First-principles data

[RPBE//r2SCAN+rVV10] clean TiN(100) surface, reaction C8H11O2Si* + H2 → C8H12O2Si + H* at a full inhibitor layer of trimethoxy(phenyl)silane (bound by SiPh(OMe)3 → SiC8H11O2* + CH3O*; 1.1 per nm²), 1.78 nm² cell (remark: r2SCAN+rVV10 missed its lab check on layers' densities and losses; its electronic state is in doubt; other bonds change too): activation energy from the adsorbed state = 1.45 eV, ΔE_TS (vs. separated reactants) = 1.47 eV, ΔE_r for forming the adsorbed products from the non-interacting reactants = 0.57 eV, energy cost of desorbing the volatile by-product = -0.59 eV